First-principles data

PBE+D3(BJ) gives a neutral Se monovacancy (site 1 of 6) in a sheet of Bi₃SbSe₆ (supercell size: 20 atoms, reference: pure elements) (remark: doubtful: it includes the strain energy of another functional's geometry) a formation energy of 1.6 eV.
PET-OMat-S (machine-learned potential) gives a neutral Ga vacancy (site 4 of 4) in Ga4Te2SeS in P3m1 (32-atom cell, from the pure elements) (remark: doubtful: it includes the strain energy of another functional's geometry) a formation energy of 1.6 eV.
DFT-PBEsol gives a neutral S monovacancy in Cd₃SSe₂ in P-3m1, trigonal (supercell size: 24 atoms, reference: pure elements) a formation energy of 2.0 eV.
MACE-MPA-0 (machine-learned potential) gives a neutral Zr monovacancy in Hf₃ZrCN₃ in Pmm2, orthorhombic (supercell size: 32 atoms, reference: pure elements) a formation energy of 3.6 eV.
PET-MAD-S 1.6 (machine-learned potential) gives a neutral Nb interstitial in Nb2AlC MAX phase in P63/mmc (32-atom cell, from the pure elements) a formation energy of 2.7 eV.
SevenNet-l3i5 (machine-learned potential) gives a neutral Pb-on-Si antisite in PbSiGe2 in Pmn21 (32-atom cell, from the pure elements) a formation energy of 0.6 eV.
r2SCAN+D3(BJ)-ATM predicts that a neutral interstitial Li atom in rock-salt AgCl in Fm-3m, cubic (Ag-rich limit, 32-atom supercell) has a formation energy of -0.6 eV.
SevenNet-0 (machine-learned potential) predicts that neutral Mo on the Te site (site 5 of 7) in ordered MoSe₀.₂₅Te₁.₇₅ in P3m1, trigonal (supercell size: 36 atoms, reference: pure elements) (remark: doubtful: it includes the strain energy of another functional's geometry) has a formation energy of 2.4 eV.
DFT-PBE predicts that a neutral native Pt interstitial in orthorhombic PtSi (Si-rich limit, 32-atom supercell) has a formation energy of 3.1 eV.
DFT-PBEsol gives a neutral Se monovacancy (3-fold site) in Nb₄VSe₈ in P6₃/mmc, hexagonal (supercell size: 26 atoms, reference: pure elements) a formation energy of 3.4 eV.
PET-OMat-S (machine-learned potential) gives a neutral In monovacancy (next to 6 In and 6 Ta) in ScTaInC in P-6m2, hexagonal (supercell size: 32 atoms, reference: pure elements) a formation energy of 2.2 eV.
MACE-MPA-0 (machine-learned potential) predicts that a neutral Pd monovacancy in PtPdSi in I-4m2, tetragonal (supercell size: 24 atoms, reference: pure elements) (remark: doubtful) has a formation energy of 1.4 eV.
DFT-PBEsol predicts that neutral Pt on the Ge site in Ti₂Pt₂GeSi in P-4m2, tetragonal (referenced to the elemental phases, 48 atoms per supercell, biaxial ε∥ = -0.75% in (001)) has a formation energy of 2.5 eV.
DFT-PBEsol predicts that a neutral N monovacancy (next to 3 Al and 3 Ga) in GaAl₂N₃ in P-3m1, trigonal (supercell size: 24 atoms, reference: pure elements) has a formation energy of 4.2 eV.
DFT-PBE gives a neutral Se-on-Te antisite in a sheet of InGaSeTe (36-atom cell, from the pure elements) a formation energy of -0.6 eV.
DFT-PBE predicts that a neutral O monovacancy (site 6 of 6) in ordered Hf₀.₂₅Zr₀.₇₅O₂ in Pmm2, orthorhombic (supercell size: 24 atoms, reference: pure elements) has a formation energy of 6.0 eV.
DFT-r2SCAN gives neutral Ti on the vanadium site in TiVO₃ in R3c, rhombohedral (supercell size: 40 atoms, reference: pure elements) (remark: not the ground state) a formation energy of -0.8 eV.
SevenNet-l3i5 (machine-learned potential) predicts that neutral As on the P site (site 3 of 3) in Ga₆P₅As in Pmm2, orthorhombic (supercell size: 24 atoms, reference: pure elements) has a formation energy of 0.1 eV.
SevenNet-l3i5 (machine-learned potential) predicts that a neutral S monovacancy (site 3 of 5) in a sheet of ordered Sc₂Se₀.₅S₂.₅ (supercell size: 30 atoms, reference: pure elements) has a formation energy of 1.5 eV.
PET-OMat-S (machine-learned potential) predicts that a neutral In vacancy (site 2 of 2) in Sc2In2AlN5 in R3m (40-atom cell, from the pure elements) has a formation energy of 3.7 eV.
SevenNet-0 (machine-learned potential) predicts that a neutral native Sb interstitial in zinc-blende InSb in F-43m, cubic (Sb-rich limit, 32-atom supercell) has a formation energy of 1.7 eV.
PET-OMat-S (machine-learned potential) predicts that neutral As on the In site (next to 3 As and 1 P) in In₂Al₃P₂As₃ in Cm, monoclinic (supercell size: 30 atoms, reference: pure elements) has a formation energy of 1.3 eV.
DFT-PBEsol gives a neutral Br interstitial in matlockite-type BaFBr in P4/nmm (24-atom cell, from the pure elements) a formation energy of 2.2 eV.
r2SCAN+D3(BJ) gives neutral Nb on the W site in NbW₂MoSe₈ in P-6m2, hexagonal (supercell size: 36 atoms, reference: pure elements) a formation energy of -1.1 eV.